Calculated properties

hexagonal lanthanum(III) oxide, yttrium dopant on a lanthanum site next to a strontium dopant on a lanthanum site (Y_La–Sr_La), charge -1, atom: Sr with 7 O at 2.44 to 2.90 Å, part of the defect / r2SCAN ΔSCF (remark: such values missed their lab check, which had only other elements) / Sr 3d core-level shift with respect to Sr_La in the -1 charge state: 0.04 eV / Sr 3d BE shift due to initial-state effects, relative to the Sr-on-La defect at q = -1: 0.04 eV / final-state component of the Sr 3d CLS (vs. Sr_La with q = -1): 0.00 eV